{"formula": "ThPt₃", "sg": "Pm3̄m", "xc": "r2SCAN+SOC", "enthalpy of formation [eV/atom]": -1.09}
{"formula": "BaSrRuSnO₆", "sg": "I4̄", "xc": "PBE", "enthalpy of formation [eV/atom]": -1.91}
{"formula": "Ga₄AlAsPSb₃", "sg": "Cm", "xc": "PBE", "enthalpy of formation [eV/atom]": -0.23}
{"formula": "Nb₂WCN₂", "sg": "I4mm", "xc": "SevenNet-l3i5 (machine-learned potential)", "enthalpy of formation [eV/atom]": -0.51}